Computed values

formula; system; theory; remark; result
a-MoO3 surface (4.1 OH nm⁻²) representing the native oxide of molybdenum; "reaction [C2H3O2]* + Ru(tmm)(CO)3 → [C2H3O2]Ru(tmm)(CO)2* + CO (Ru(tmm)(CO)3 = tricarbonyl(trimethylenemethane)ruthenium) at a full inhibitor layer of acetic acid (bound by AcOH + OH* → C2H3O2* + H2O; 4.1 per nm²), less one molecule per cell,, 1.46 nm² slab cell, gas phase at 10 Pa"; transition-state theory on HSE06-D3(BJ)//r2SCAN+rVV10; "not checked against measurements; a structure isn't fully relaxed; an unconfirmed saddle; one patch of a glass that a learned potential made; the reference layer relaxed to a lower form; with estimated vibrations"; log10 of the rate constant from the adsorbed state in s⁻¹ at 250 °C -4.4
pristine Mo(110); "reaction MoO2Cl2 → MoO2Cl* + Cl* at a full inhibitor layer of N,N-dimethylaniline (bound by PhNMe2 → C8H10N* + ½ H2; 2.0 per nm²), less one molecule per cell,, 1.54 nm² slab cell, gas phase at 10 Pa"; transition-state theory on rev-vdW-DF2//r2SCAN+rVV10; "not checked against measurements; a lower path may exist; from a constrained structure, not a true saddle; its electronic state is in doubt; the top may be a constrained point on the way into the layer; with estimated vibrations"; log10 of the rate constant from the adsorbed state in s⁻¹ at 400 °C -12.7
amorphous Si3N4, surface groups: 4.3 NH2/nm² + 4.3 NH/nm²; reaction N-H* + APTES → N-Si(OEt)2(C3H8N)* + EtOH (APTES = (3-aminopropyl)triethoxysilane), 1.16 nm² slab cell, gas phase at 10 Pa; transition-state theory on rev-vdW-DF2//r2SCAN+rVV10; "this method missed its lab check on sticking probabilities; a higher saddle may lie on the way; crowded by its periodic images; its edge-sharing tetrahedra may be unusually reactive; one patch of a glass that a learned potential made; the slab has a lower form; with estimated vibrations"; log10 of the rate constant from the adsorbed state in s⁻¹ at 250 °C -0.5
hydroxylated m-ZrO2(-111), bridging OH coverage 4.5 nm⁻²; reaction Mo(MeCp)(CO)2(NO) → Mo(MeCp)(CO)(NO)* + CO (Mo(MeCp)(CO)2(NO) = dicarbonyl(methylcyclopentadienyl)(nitrosyl)molybdenum), 1.33 nm² slab cell, gas phase at 10 Pa; transition-state theory on HSE06-D3(BJ)//r2SCAN+rVV10; "r2SCAN+rVV10 missed its lab check on sticking probabilities; a lower path may exist"; log10 of the rate constant from the adsorbed state in s⁻¹ at 250 °C 3.6